With scalar-relativistic LDA, we obtain for an isolated pair of neutral Nb and Pd atoms (lowest electronic state found, relative to the separate atoms) (remark: not checked against measurements) a V(r = 0.7 Å) of 914.7 eV, a V(r = 0.8 Å) of 535.8 eV, a V(r = 0.9 Å) of 314.5 eV, a V(r = 1 Å) of 188.1 eV, a V(r = 1.1 Å) of 114.1 eV and a V(r = 1.2 Å) of 69.16 eV.
Calculations on a free pair of neutral cobalt and copper atoms (lowest electronic state found, relative to the separate atoms) with scalar-relativistic Hartree-Fock (remark: not checked against measurements) yield a V(r = 1.2 Å) of 35.08 eV, a V(r = 1.3 Å) of 23.20 eV, a V(r = 1.4 Å) of 15.50 eV, a V(r = 1.5 Å) of 10.40 eV, a V(r = 1.6 Å) of 7.023 eV and a V(r = 1.8 Å) of 3.175 eV.
Calculations on a free pair of neutral potassium and xenon atoms (lowest electronic state found, relative to the separate atoms) with scalar-relativistic Hartree-Fock (remark: not checked against measurements) yield a V(r = 3.25 Å) of 0.342 eV, a V(r = 3.5 Å) of 0.214 eV and a V(r = 3.75 Å) of 0.146 eV.
With scalar-relativistic Hartree-Fock, we obtain for an isolated pair of neutral Cu and As atoms (lowest electronic state found, relative to the separate atoms) (remark: not checked against measurements) a V(r = 1.2 Å) of 38.48 eV, a V(r = 1.3 Å) of 24.75 eV, a V(r = 1.4 Å) of 15.88 eV, a V(r = 1.5 Å) of 10.15 eV, a V(r = 1.6 Å) of 6.390 eV and a V(r = 1.8 Å) of 2.269 eV.
Calculations on a free pair of neutral iron and lutetium atoms (lowest electronic state found, relative to the separate atoms) with scalar-relativistic LDA (remark: not checked against measurements) yield a V(r = 1.3 Å) of 18.83 eV, a V(r = 1.4 Å) of 8.700 eV, a V(r = 1.5 Å) of 2.932 eV, a V(r = 1.6 Å) of -0.164 eV, a V(r = 1.8 Å) of -2.926 eV and a V(r = 2 Å) of -3.516 eV.
With scalar-relativistic ωB97M-V, we obtain for an isolated pair of neutral Mg and Tc atoms (lowest electronic state found, relative to the separate atoms) (remark: not checked against measurements) a V(r = 0.2 Å) of 9577.7 eV, a V(r = 0.25 Å) of 5886.1 eV, a V(r = 0.3 Å) of 3835.8 eV, a V(r = 0.35 Å) of 2639.6 eV, a V(r = 0.4 Å) of 1897.3 eV and a V(r = 0.45 Å) of 1390.7 eV.
Calculations on an isolated pair of neutral As and Te atoms (lowest electronic state found, relative to the separate atoms) with scalar-relativistic ωB97M-V (remark: not checked against measurements) yield a V(r = 1.4 Å) of 36.00 eV, a V(r = 1.5 Å) of 22.93 eV, a V(r = 1.6 Å) of 13.90 eV, a V(r = 1.8 Å) of 3.544 eV, a V(r = 2 Å) of -0.923 eV and a V(r = 2.2 Å) of -2.446 eV.
Calculations on a free pair of neutral krypton and gold atoms (lowest electronic state found, relative to the separate atoms) with scalar-relativistic ωB97M-V (remark: not checked against measurements) yield a V(r = 2.4 Å) of 0.641 eV, a V(r = 2.6 Å) of 0.278 eV, a V(r = 2.8 Å) of 0.105 eV and a V(r = 3 Å) of 0.021 eV.
Calculations on a free pair of neutral magnesium and gold atoms (lowest electronic state found, relative to the separate atoms) with scalar-relativistic CCSD(T) (remark: not checked against measurements) yield a V(r = 1.2 Å) of 49.60 eV, a V(r = 1.3 Å) of 31.88 eV, a V(r = 1.4 Å) of 20.41 eV, a V(r = 1.5 Å) of 12.89 eV, a V(r = 1.6 Å) of 7.879 eV and a V(r = 1.8 Å) of 2.239 eV.
Calculations on a free pair of neutral strontium and cadmium atoms (lowest electronic state found, relative to the separate atoms) with scalar-relativistic Hartree-Fock (remark: not checked against measurements) yield a V(r = 1.3 Å) of 65.51 eV, a V(r = 1.4 Å) of 46.04 eV, a V(r = 1.5 Å) of 32.95 eV, a V(r = 1.6 Å) of 23.98 eV, a V(r = 1.8 Å) of 13.42 eV and a V(r = 2 Å) of 7.884 eV.
With scalar-relativistic PBE0, we obtain for a free pair of neutral manganese and lutetium atoms (lowest electronic state found, relative to the separate atoms) (remark: not checked against measurements) a V(r = 2.2 Å) of -0.029 eV.
With scalar-relativistic Hartree-Fock, we obtain for a free pair of neutral vanadium and tellurium atoms (lowest electronic state found, relative to the separate atoms) (remark: not checked against measurements) a V(r = 2.2 Å) of 0.185 eV.